1. NaCuGa2Te4 (space group I-42m): r2SCAN E_f -0.5 eV atom⁻¹
2. AuCu3 (space group Pmm2, #25): PET-OMAD-S (machine-learned potential) E_f 0.0 eV atom⁻¹; vs experimental value: AuCu3 (phase not stated): formation enthalpy -27.5 kJ/mol (298 K)
3. CoAu2In (space group Pmmm, #47): LDA E_f 0.0 eV atom⁻¹
4. ScAgSe2 (space group P212121, #19): PBEsol E_f -1.1 eV atom⁻¹
5. ScCoGeC (space group Pmc21, #26): PBEsol E_f -0.1 eV atom⁻¹
6. MgCd2Zn3S6 (space group P3m1, #156), P3m1 order with 7% unlike pairs: PBEsol E_f -0.8 eV atom⁻¹
7. ScSeCl (space group Pmmn, #59): rev-vdW-DF2 E_f -2.0 eV atom⁻¹
8. PtCu6 (space group R-3, #148): HSE06 E_f -0.1 eV atom⁻¹
9. Au6Pd2Sn3Sb (space group Pmm2): vdW-DF-cx (remark: doubtful: it includes the strain energy of another functional's geometry) E_f 0.1 eV atom⁻¹
10. Sc4Ru3Pd (space group I41/amd): r2SCAN E_f -0.7 eV atom⁻¹
11. CaCu2Se2 (space group P-3m1, #164): SevenNet-0 (machine-learned potential) E_f -0.8 eV atom⁻¹
12. Rh4Au2Ni5 (space group P-1, #2): r2SCAN (remark: doubtful: it includes the strain energy of another functional's geometry) E_f 0.1 eV atom⁻¹
13. Ca9Te2SeC9 (space group P-62m): SCAN+rVV10 (remark: doubtful: it includes the strain energy of another functional's geometry) E_f -0.7 eV atom⁻¹
14. Ga4NP2As (space group Cm, #8): PET-OMat-S (machine-learned potential) E_f -0.3 eV atom⁻¹
15. TiTa2W4 (space group C2/m, #12): vdW-DF2 (remark: doubtful: it includes the strain energy of another functional's geometry) E_f 0.0 eV atom⁻¹
16. Zr3AlC (space group Pm-3m, #221): r2SCAN E_f -0.6 eV atom⁻¹
17. RhNi2Pt2 (space group C2/m, #12): rSCAN (remark: doubtful: it includes the strain energy of another functional's geometry) E_f -0.1 eV atom⁻¹
18. TiTaMo4 (space group F-43m, #216): SevenNet-0 (machine-learned potential) E_f -0.1 eV atom⁻¹
19. Ti3TaCd2C2 (space group P3m1, #156): PET-MAD-S 1.6 (machine-learned potential) E_f -0.6 eV atom⁻¹
20. PbGe3C2 (space group P3m1): HSE06 (remark: doubtful: it includes the strain energy of another functional's geometry) E_f 0.9 eV atom⁻¹
21. ZrRuCoMg (space group F-43m, #216): PBEsol E_f -0.2 eV atom⁻¹
22. RuPdNi2B2 (space group Fmm2, #42): SevenNet-0 (machine-learned potential) E_f -0.2 eV atom⁻¹
23. Sr2In6Sn (space group P-3m1): PBEsol E_f -0.3 eV atom⁻¹
24. Fe3Ni (space group Immm): LDA (remark: doubtful: it includes the strain energy of another functional's geometry) E_f 0.1 eV atom⁻¹
25. In3Al2P5 (space group C2/m): HSE06 (remark: doubtful: it includes the strain energy of another functional's geometry) E_f -0.1 eV atom⁻¹
26. Hf3Ga2 (space group P4/mbm, #127): HSE06 E_f -0.5 eV atom⁻¹
27. TaMo2Ni (space group R-3m, #166): vdW-DF-cx (remark: doubtful: it includes the strain energy of another functional's geometry) E_f 0.3 eV atom⁻¹
28. dimolybdenum nitride (space group P-31m, #162): r2SCAN E_f -0.3 eV atom⁻¹; vs experimental value: Mo2N (phase not stated): formation enthalpy -19.5 kcal/mol (298.15 K, combustion calorimetry)
29. MgSn3S2Se2 (space group R-3m, #166): HSE06 (remark: doubtful: it includes the strain energy of another functional's geometry) E_f -0.6 eV atom⁻¹
30. IrCu6 (space group C2/m, #12): PBEsol E_f 0.1 eV atom⁻¹
31. KTlMnSnI6 (space group R3, #146): PET-OMat-S (machine-learned potential) E_f -0.8 eV atom⁻¹
32. Cu2CoTiSe4 (space group I-42m, #121): LDA (remark: doubtful: it includes the strain energy of another functional's geometry) E_f -0.2 eV atom⁻¹